When the reaction Rh(Me-amd)(CO)2* + O* → Rh(CH3NC(CH3)NCH2)(CO)2* + OH* on Rh(111) precovered with 10.2 O per nm² (1.57 nm² cell, Me-amd: N,N'-dimethylacetamidinate) is calculated with harmonic transition-state theory on RPBE//rev-vdW-DF2 (remark: the barrier may be too high, as the path starts above the reactants' lowest state; may be too fast, as any rise to the separated fragments isn't counted), the log10 of the forward rate constant in s⁻¹ (200 °C, per site at unit coverages) is 13.0, the log10 of the forward rate constant in s⁻¹ (300 °C, per site at unit coverages) is 13.1 and the log10 of the forward rate constant in s⁻¹ (400 °C, per site at unit coverages) is 13.1.

We ran harmonic transition-state theory on rev-vdW-DF2 on the reaction Ru(C6H6)(chd)* → Ru(cyclo[CH2CHCHCHCHCH])(C6H6)* + H* on Al-terminated RuAl(100) precovered with 22.3 Ru per nm² (1.61 nm² cell, chd: 1,3-cyclohexadiene) (remark: this method missed its lab check on clean surfaces' barriers; the surface itself rearranges; an adsorbate's ring lies on the surface, and has nearly left its metal; it may split as it lands; the barrier may be far too high, as the path may not begin at the reactant's lowest pose; the saddle has no imaginary mode on a rigid slab; the program warned about an electronic state; the search may have missed a lower arrangement of the layer; DFT didn't follow the whole path; may be too fast, as any rise to the separated fragments isn't counted) and found that its log10 of the forward rate constant in s⁻¹ (200 °C) is -2.6, its log10 of the forward rate constant in s⁻¹ (300 °C) is 0.1 and its log10 of the forward rate constant in s⁻¹ (400 °C) is 2.0.